Computed values

Compound	Space group	Theory	Formation energy [eV atom⁻¹]	lab value
TiAc2O5	P2_1/c, #14	r²SCAN	-3.63	-
Sc7Tl2N6	P6_3/mmc, #194	r2SCAN+rVV10	-1.83	-
KPO3	P2_13, #198	r²SCAN	-2.42	KPO3 (monoclinic, P21/c): formation enthalpy = -2.583 eV/atom
Au2Ti3C2	P6_3mc, #186	r²SCAN	-0.76	-